RPBE//r2SCAN+rVV10 predicts that a neutral Bi atom on Si's site in H-covered Si(001)-2×1, strained by +1.5% in its plane (2.44 nm² cell) (remark: r2SCAN+rVV10 missed its lab check) has a segregation energy to the first (top) atomic layer from the 9th (negative = energetically favored) of 0.08 eV, an E_seg, 9th → 2nd layer (negative if favorable) of -0.37 eV, an E_seg(9→3), inter-row site, negative = favourable of -0.28 eV, a segregation energy from the ninth to the third atomic layer (under a dimer row), negative if favourable of 0.11 eV, a segregation energy from the ninth to the fourth atomic layer (between the dimer rows), negative if favourable of -0.21 eV and a segregation energy from the ninth to the fourth atomic layer (under a dimer row), negative if favourable of 0.21 eV. rev-vdW-DF2//r2SCAN+rVV10 predicts that a neutral S atom on C's site in H-covered diamond(001)-2×1 (1.01 nm² cell) (remark: r2SCAN+rVV10 missed its lab check; a carrier lies partly on the slab's underside; its electronic state is in doubt) has a segregation energy to the first (top) atomic layer from the 9th (negative = energetically favored) of -7.24 eV, an E_seg(9→3), inter-row site, negative = favourable of -2.19 eV, a segregation energy from the ninth to the fourth atomic layer (between the dimer rows), negative if favourable of -1.39 eV, a segregation energy from the ninth to the fourth atomic layer (under a dimer row), negative if favourable of -0.06 eV, a ΔE_seg (L9 → L6), <0 favourable of -0.21 eV and a segregation energy from the ninth atomic layer to the top atomic layer, with that site's H released to the gas as ½ H2, negative if favourable of -7.40 eV.